TiTa2Re2 (I4/mmm)
functional: PBEsol
cell volume per atom: 15.8 Å^3/atom

Li2GeSe3 (Imm2)
functional: r²SCAN+rVV10
cell volume per atom: 23.2 Å^3/atom

SrSe3 (Aea2)
functional: r²SCAN+rVV10
cell volume per atom: 28.3 Å^3/atom

InAl4BiSb4 (R3m)
functional: HSE06+D3
cell volume per atom: 29.6 Å^3/atom

SrBi4Nb2O11Te (Pmc21)
functional: r²SCAN
cell volume per atom: 15.6 Å^3/atom

CsMnCrF7 (C2)
functional: r²SCAN+U
cell volume per atom: 15.0 Å^3/atom

LiAl2TaN4 (Pmn21)
functional: r²SCAN
cell volume per atom: 11.4 Å^3/atom

Ti5Sn2H8 (P4/mmm)
functional: PBEsol
cell volume per atom: 9.9 Å^3/atom